Task: estimate the HSE06 result for an added S atom (bonded to 3 Al at 2.23 to 2.25 Å; 0.7 Å into the Al0.25Ga0.75N from the interface at the N face (000-1) of Al0.25Ga0.75N) at an N dangling bond (backed by three Al) with S in place of the N (charge 0; 0.7 Å into the Al0.25Ga0.75N from the interface at the N face (000-1) of Al0.25Ga0.75N) in a stack of Al2O3 on Al0.25Ga0.75N(0001) (remark: one small model of the interface; the glass has partly ordered).
Answer: intrinsic-atomic-orbital (IAO) charge of S (ground state) -0.32 e

Q: What does r2SCAN on HSE06 geometries give for the (Li_i–N_O) defect complex in monoclinic hafnia (charge -1, spin 1/2, on the O site with 4 Hf at a mean 2.20 Å, about C1 symmetry, nucleus: O with 1 Li at 2.03 Å and 4 Hf at 2.14 to 2.30 Å, 3.93 Å from the atom with the most spin) (remark: this charge is never the stable one; in a test radical the isotropic part was over 25% off the all-electron value)?
A: The isotropic ¹⁷O hyperfine coupling a is -9.70 MHz and the axial ¹⁷O hyperfine coupling b (A∥ = a + 2b) is -3.79 MHz.

Q: What does r2SCAN+rVV10 give for the reaction GaMe3 → GaMe2* + Me* (dissociative adsorption) on clean (-111) face of m-ZrO2 (in-plane supercell area of 1.33 nm²)?
A: The length of the new Ga-O bond in the product is 1.91 Å and the length of the new C-Zr bond in the product is 2.26 Å.

Task: estimate the HISS result for In on Si's site near the interface of pseudomorphic Si0.75Ge0.25 on Si(001) (2.1 Å from the interface 1 plane, in Si0.75Ge0.25, coordinated to 4 Si) (remark: one site in one model; shallow levels aren't counted).
Answer: stable charge across the gap of Si0.75Ge0.25 -1 e

Q: What does PBEsol on HSE06 geometries give for Co_Hf in HZO in Pc (polar orthorhombic phase, Hf and Zr in alternate (001) planes, charge 0, spin 5/2, about C1 symmetry, nucleus: O with 1 Co at 1.96 Å and 2 Zr at 2.05 to 2.17 Å, 1.96 Å from the atom with the most spin) (remark: a lower, rearranged state exists)?
A: The isotropic ¹⁷O hyperfine coupling a is -12.7 MHz, the axial ¹⁷O hyperfine coupling b (A∥ = a + 2b) is -3.85 MHz, the quadrupole coupling eQVzz/h of ¹⁷O is -2.79 MHz and the net spin on the atom (in its Voronoi cell) is 0.260 electrons.

Task: estimate the HSE06 result for Ir_Ca in calcium fluoride in Fm-3m (remark: this charge state isn't settled).
Answer: distance from the Ir atom to its nearest neighbour, F (charge +3) 1.99 Å, displacement of the Ir atom from the lattice site (charge +3) 0.00 Å, distance from the Ir atom to its nearest neighbour, F (charge +2) 1.98 Å, displacement of the Ir atom from the lattice site (charge +2) 0.00 Å, distance from the Ir atom to its nearest neighbour, F (charge +1) 2.02 Å and displacement of the Ir atom from the lattice site (charge +1) 0.01 Å

Task: estimate the r2SCAN result for a Ga atom (bonded to 4 O and 1 H; to 6 O without the defect; 2.13 Å from the defect) at an O vacancy holding one H (charge +1; as H on metal; the missing O was bonded to 3 Ga; nearest metals Ga at 1.8 Å, Ga at 2.3 Å, Ga at 3.1 Å, Zn at 3.1 Å and Ga at 3.5 Å) in amorphous Ga-Zn oxide (Ga:Zn = 5:1) (remark: such values missed their lab check; a learned potential made the glass; the sign means little, as η is near 1).
Answer: quadrupole coupling C_Q of ⁷¹Ga 16.5 MHz and field-gradient asymmetry η 0.94

Q: What does HSE06 give for C on O's site next to F on O's site in bixbyite In2O3 in Ia-3 (charge 0, spin 1/2, about C1 symmetry, nucleus: In with 5 O at 2.15 to 2.33 Å and 1 C at 2.21 Å, 2.21 Å from the atom with the most spin) (remark: this charge is never the stable one; the isotropic part lacks core polarization)?
A: The principal ¹¹⁵In hyperfine value (smallest in size) is -0.02 MHz, the principal ¹¹⁵In hyperfine value (middle in size) is -0.85 MHz and the principal ¹¹⁵In hyperfine value (largest in size) is 46.4 MHz.

Q: What does r2SCAN on r2SCAN+rVV10 geometries give for a C atom (in C2H5Ga; bonded to 3 H and C) of reacted GaEt3 (split into C2H5Ga (on Ir) and 2 × C2H5 (on Ir)) on bare Ir(111) (coverage 0.98 per nm²) (remark: other products may be lower)?
A: The Bader charge of C (ground state) is 0.00 e.

Task: estimate the r2SCAN with semicore states result for a Zn atom (bonded to 4 O at 1.93 to 2.08 Å) in amorphous indium zinc oxide with an atomic In:Zn ratio of 2:1 (melt-quench model no. 6, without defects) (remark: such values missed their lab check; a learned potential made the glass).
Answer: quadrupole coupling C_Q of ⁶⁷Zn -23.9 MHz

Q: What does HSE06-D3(BJ)//r2SCAN+rVV10 give for the etch step (*Ge)2(*GeH)Ge(OH) + H2O(g) + H2O(g) → (*Ge)2Ge(OH)2 + *GeH2 + H2O(g) (H2O breaking the Ge-Ge dimer bond, with a second H2O as the proton's relay) on hydrogen-passivated Ge(100)-2×1 surface with one hydrogen atom on each dimer atom (simulation cell of 1.28 nm²) (remark: not checked against measurements)?
A: The co-adsorption energy of both molecules before reaction (negative if bound) is -0.89 eV, the reaction energy (from the separated reactants to the separated products) is -0.17 eV, the reaction energy (from the separated reactants to the adsorbed products, before desorption) is -0.49 eV and the desorption energy of the gaseous product is 0.32 eV.

Task: estimate the HSE06 result for the (B_Si–Au_Si) defect complex in silicon (lowest-energy configuration for each charge state) (remark: the spin is unsure).
Answer: change in formation energy at a hydrostatic volume change of -1.5% (charge 0) -149 meV, change in formation energy at a hydrostatic volume change of +1.5% (charge 0) 140 meV, change in formation energy at -2% biaxial strain in the (001) plane in the most favourable orientation (charge 0) -625 meV, change in formation energy at +2% biaxial strain in the (001) plane in the most favourable orientation (charge 0) 55 meV, change in formation energy at -1% strain under uniaxial stress along [110] in the most favourable orientation (charge 0) -146 meV and change in formation energy at +1% strain under uniaxial stress along [110] in the most favourable orientation (charge 0) -18 meV